- 1-methoxy-2-methyl-2-propanol adsorbed on bare Cu(111), undissociated, 1.14 molecules/nm²: rev-vdW-DF2 shortest adsorbate–surface O–Cu distance 2.25 angstrom